First-principles data

When orthorhombic Pd3S (Cmcm) is calculated with HSE06, the lowest optical phonon frequency at Γ (imaginary shown as negative) is 72.27 cm^-1. We ran optPBE-vdW on SeO3 (P21/c) and found that its lowest optical phonon frequency at Γ (imaginary shown as negative) is 41.80 cm^-1. We ran HSE06 on cubic ZrAgZn4 (F-43m) and found that its lowest optical phonon frequency at Γ (imaginary shown as negative) is 72.61 cm^-1. When TaPt (P4/nmm) (+3% biaxial strain in the (100) plane) is calculated with HSE06, the lowest optical phonon frequency at Γ (imaginary shown as negative) is 108.5 cm^-1. We ran r2SCAN on Hg5SSeTe3 (R3m) (+1% uniaxial strain along [0001]) and found that its lowest optical phonon frequency at Γ (imaginary shown as negative) is 13.72 cm^-1. We ran HSE06 on rhombohedral Ba4N2HI (R-3m) and found that its lowest optical phonon frequency at Γ (imaginary shown as negative) is 24.32 cm^-1. When cubic Fe2Co (Fd-3m) (in the Fe2Pd lattice) is calculated with PBEsol, the lowest optical phonon frequency at Γ (imaginary shown as negative) is 70.46 cm^-1. We ran PET-OMat-S (machine-learned potential) on orthorhombic LaCuZn2Al (Imm2) and found that its lowest optical phonon frequency at Γ (imaginary shown as negative) is 87.70 cm^-1. When α-ZrNCl (Pmmn) is calculated with rev-vdW-DF2, the lowest optical phonon frequency at Γ (imaginary shown as negative) is 79.57 cm^-1, the mean phonon thermal conductivity κph at a temperature of 300 K is 11.39 W/m·K and the orientation-averaged phonon thermal conductivity at room temperature for isotopically pure material is 11.69 W/m·K. When triclinic AlPS3Se (P1) (+1.6% (001) biaxial strain) is calculated with r2SCAN, the lowest optical phonon frequency at Γ (imaginary shown as negative) is 81.79 cm^-1, the direction-averaged optical dielectric constant is 4.926 and the isotropically averaged refractive index n(λ → ∞) is 2.219. When Ni5Al3 (Cmmm) (+1% biaxial strain in the (100) plane) is calculated with r2SCAN, the lowest optical phonon frequency at Γ (imaginary shown as negative) is 118.8 cm^-1. We ran r2SCAN on orthorhombic Hg3MgS2Se2 (Cmm2) and found that its lowest optical phonon frequency at Γ (imaginary shown as negative) is 12.89 cm^-1. When tetragonal TaTi3Ge2 (I4mm) is calculated with PBEsol, the lowest optical phonon frequency at Γ (imaginary shown as negative) is 105.9 cm^-1. We ran r2SCAN on Pb4ZnS5 (R-3m) and found that its lowest optical phonon frequency at Γ (imaginary shown as negative) is -50.02 cm^-1. When orthorhombic WGeSi (Fdd2) is calculated with PBEsol, the lowest optical phonon frequency at Γ (imaginary shown as negative) is 127.7 cm^-1. When Mn5SbTe2 (I4/mmm) is calculated with rVV10, the lowest optical phonon frequency at Γ (imaginary shown as negative) is 70.07 cm^-1.